At the PET-OMat-S (machine-learned potential) level, VNi₆Sn (P4/mmm, #123) shows a formation energy of -0.21 eV per atom.
At the hybrid DFT (HSE06) level, Y2CoPdC (P4/mmm) shows a theoretical band gap of 0.00 eV.
According to rVV10, bismuth tetratitanate (Bi₂Ti₄O₁₁) (C2/m, #12) (+1% uniaxial deformation along [010]) has a theoretical smallest direct gap of 2.514 eV.
At the DFT-LDA level, K₂AuBi (Cmcm, #63) shows a volume of 31.8 Å³ per atom.
According to DFT (PBEsol), Hf₄CuGa (I422, #97) has a lowest optical phonon at the zone centre (negative if imaginary) of 79.61 cm⁻¹.
According to DFT (PBEsol), L12 Pt₃Ti has a formation energy of -0.88 eV per atom.
According to DFT-LDA, zinc metastannate (ZnSnO₃) (Pnma, #62) (remark: doubtful: it includes the strain energy of another functional's geometry) has a formation energy of -1.86 eV per atom.
According to hybrid DFT (HSE06), CaMnS₂O₈ (C2/m, #12) (with the lattice vectors of CaCoS₂O₈) has a lowest optical phonon at the zone centre (negative if imaginary) of -43.10 cm⁻¹.
According to DFT (PBEsol), LiGaSeS (I2₁2₁2₁, #24) (under biaxial strain of +1.5% in the (001) plane) has an energy relative to the unstrained cell of 1.138 meV/atom and a mean in-plane stress, positive in tension of 0.561 GPa.
According to rSCAN, RhCu₇ (Fm-3m, #225) has a density of states within about 0.2 eV of the Fermi level of 0.435 states/eV per atom.
At the DFT-LDA level, MgZn4Se5 (I-4m2) shows a theoretical band gap of 1.45 eV.
According to rVV10, PtNiS₄ (P2/m, #10) has a formation energy of -0.41 eV per atom.